{"formula": "Mn3Co4Si", "sg": "R-3m", "xc": "r²SCAN", "enthalpy of formation [eV atom⁻¹]": -0.30}